Computed values

Formula & Symmetry & Case & Theory & Remark & Largest atomic spin magnetic moment [μB] \\
\hline
MnSe & P63/mmc & +1% biaxial strain in the (10-10) plane & PBE & - & 3.914 \\
NbFe2Al & Fm-3m & on the lattice of VFe2Al & r2SCAN & - & 0.000 \\
LuCuNiO4 & C2/c & - & r2SCAN & - & 1.600 \\
orthorhombic Li2NiGaF7 & Ima2, orthorhombic & - & r2SCAN & - & 1.760 \\
cerium tritelluride & - & atomically thin sheet, strained +1% along both in-plane axes & PBE & - & 0.625 \\
rhombohedral Ti3TaCo8 & R3m, rhombohedral & - & MS2 & doubtful & 0.982 \\
GdAg3B & Pm-3m & on the lattice of GdRh3B & PBEsol & - & 6.856 \\
M'-dysprosium orthotantalate & - & uniaxial strain ∥ [010]: -1% & r2SCANh & not the ground state & 4.940 \\